Simulation summary

crystal, symmetry, functional, magnetic moment [μB per atom]
FeTcO3, "Pna21, no. 33", r2SCAN+U, 0.00
TlBaBO3, P-3m1, r2SCAN, 0.00
Fe3O4F, Cc, r2SCAN+U, 0.00
Mg(OH)2·H2O, "P1, no. 1", r2SCAN+rVV10, 0.00
KCu4SnSe4, "P4/mmm, no. 123", r2SCAN, 0.00
BaCuSe2, "Cmce, no. 64", r2SCAN, 0.00
U4Ru7As6, "Im-3m, no. 229", PBE, 0.00
FeCrF6, Fm-3m, r2SCAN+U, 0.00